First-principles data

Within r2SCAN+rVV10, MnPdSb6 (C2/m) is found to have a nearest neighbours (Mn–Sb) of 2.67 Å and a nearest neighbours (Pd–Sb) of 2.68 Å.